Simulation summary

Task: estimate the r2SCAN meta-GGA result for La6O6SeS2 (P-31m) (on the lattice of Yb6O6SeS2).
Answer: calculated minimum direct energy gap 3.432 eV